DFT results

Calculations on VGaO₃ (P6₃/mmc, #194) with DFT (LDA) (remark: doubtful: it includes the strain energy of another functional's geometry) yield a ΔH_f of -2.26 eV per atom.
Calculations on Ba₅In (P4/mmm, #123) with DFT-PBEsol yield a ΔH_f of -0.14 eV per atom.
With BEEF-vdW, we obtain for Pt₅NiPdSi₂ (I-4m2, #119) a ΔH_f of -0.33 eV per atom.
Calculations on ScSbLa2O6 (R3) with hybrid DFT (HSE06) (remark: doubtful: it includes the strain energy of another functional's geometry) yield a ΔH_f of -2.97 eV per atom.
With PET-OMat-S+D3(BJ) (machine-learned potential), we obtain for Sn₃Si₃N₈ (C2, #5) a ΔH_f of -0.48 eV per atom.
Calculations on MgLaCu₂Sb₂ (P-3m1, #164) with WC yield a ΔH_f of -0.46 eV per atom.
Calculations on stannite Cu2CdSnSe4 (I-42m) with SOGGA yield a ΔH_f of -0.31 eV per atom.
With r²SCAN-L, we obtain for ZrMoSe₄ (Cm, #8) (remark: doubtful: it includes the strain energy of another functional's geometry) a ΔH_f of -0.92 eV per atom.
With MACE-MPA-0 (machine-learned potential), we obtain for Pt₂AuAl (P4/mmm, #123) a ΔH_f of -0.62 eV per atom.
Calculations on Sc₅PBi₄ (Immm, #71) with DFT (r2SCAN) yield a ΔH_f of -0.97 eV per atom.
Calculations on dizirconium carbide (P-3m1, #164) with PET-MAD-S 1.6 (machine-learned potential) yield a ΔH_f of -0.74 eV per atom.
With DFT-PBEsol, we obtain for Sn₃FeNi₁₂ (P4/mmm, #123) a ΔH_f of -0.18 eV per atom.
With rSCAN, we obtain for CdPt₂Al (P4/mmm, #123) (remark: doubtful: it includes the strain energy of another functional's geometry) a ΔH_f of -0.79 eV per atom.
Calculations on TaMo2Si3C6 (P3m1) with DFT (r2SCAN) yield a ΔH_f of 0.00 eV per atom.
Calculations on Ba₂WAlO₆ (Fm-3m, #225) with DFT-PBEsol yield a ΔH_f of -2.81 eV per atom.
With DFT (r2SCAN), we obtain for YPtSiGe (C2/m, #12) a ΔH_f of -0.97 eV per atom.
With rVV10, we obtain for C12Cl8N4O2 (C2/m) a ΔH_f of -0.04 eV per atom.
Calculations on W₂Mo₅ (I4/mmm, #139) with SevenNet-l3i5 (machine-learned potential) yield a ΔH_f of -0.03 eV per atom.
Calculations on Ca₂ZrTaO₆ (Fm-3m, #225) with SevenNet-l3i5 (machine-learned potential) yield a ΔH_f of -2.91 eV per atom.
Calculations on LaZn3Al (I4mm) with DFT (r2SCAN) yield a ΔH_f of -0.43 eV per atom.
Calculations on RbCaSbBr₆ (P-31m, #162) with DFT (r2SCAN) yield a ΔH_f of -1.59 eV per atom.
Calculations on LiRuO3 (R-3) with DFT-PBEsol yield a ΔH_f of -1.35 eV per atom.
Calculations on Na2TlNbO4 (I-42m) with SevenNet-l3i5 (machine-learned potential) yield a ΔH_f of -1.95 eV per atom.
With SevenNet-l3i5 (machine-learned potential), we obtain for trichromium dicarbide (Cmcm, #63) a ΔH_f of -0.19 eV per atom. In the lab, Cr3C2 (Pnma) shows a formation enthalpy of -0.177 eV/atom (298 K).